Computed values

| Formula | Symmetry | System | Theory | Result |
|---|---|---|---|---|
| Cu$_8$Sn | I4/mmm, No. 139 | - | MS-B86bl | theoretical electronic band gap 0.00 eV |
| MgAl4O7 | C2/c | Zn substituting for Al (site 2 of 2), 1 in 16 | HSE06 hybrid DFT | theoretical widest gap in the density of states around E$_F$ 4.763 eV; theoretical highest occupied to lowest unoccupied eigenvalue gap 0.734 eV; net spin magnetic moment per cell 1 μ_B; largest local spin magnetic moment μ$_{spin}$ 0.416 μ_B |